Simulation summary

CrGa₄ (Immm, orthorhombic) | DFT-PBEsol (remark: not the ground state) | unit-cell edge length b: 5.585 Å | length of lattice vector c: 7.167 Å | crystallographic density Dx: 6.524 g cm⁻³ | mean nearest-neighbour distance: 2.465 Å
GeS, sheet, -1.2% uniaxial strain in its plane, at right angles to a shortest lattice vector | DFT-PBEsol (remark: doubtful) | unit-cell edge length b: 3.984 Å